DFT results

YHfZrTi (space group Cm) by DFT-PBE => volumetric mass density 7.161 g cm⁻³, average nearest-neighbor distance 3.040 Å, lattice constant a 6.475 Å, unit-cell edge length b 10.15 Å, c 6.571 Å, lattice parameter β (conventional cell) 119.2 deg
ordered PbS0.8Se0.2 (space group R-3m) by PET-OMat-S (machine-learned potential) => elastic constant C44 40.14 GPa, Hill-averaged Poisson ratio 0.273, polycrystalline P-wave velocity 3.316 km s⁻¹, shear sound speed (polycrystalline) 1.852 km s⁻¹, Debye temperature from elastic wave velocities 203.1 K
ordered Al0.3In0.5Ga0.2As (space group Pm) by DFT-HSE06 (remark: doubtful: it includes the strain energy of another functional's geometry) => mixing energy relative to In4GaAs5 and Al4GaAs5 in the Cm structure 4.785 meV/atom
CaMnSi (space group P4/nmm), (100) slab, 9.8-Å-thick slab by PBE+D2 => N(E) within ~0.2 eV of EF 0.787 states/eV per atom, spin polarization ratio near the Fermi energy -18.14 %, largest local magnetic moment (spin contribution) 2.401 Bohr magnetons
cuprous oxide (space group Pn-3m), Mg_Cu, substitution level 1/16 by DFT-PBEsol => substitution energy E_sub -1.54 eV
HfZr2N3 (space group Immm), (001) slab, 14.4-Å-thick slab by DFT-PBE => E_vac − EF 2.77 eV
PdNb2S6 (space group C2/m), sheet, 1 monolayer by DFT (LDA) => N(E) within ~0.2 eV of EF 0.166 states/eV per atom
CoNiSi2 (space group Pmc21) by DFT-PBE => N(E) within ~0.2 eV of EF 0.330 states/eV per atom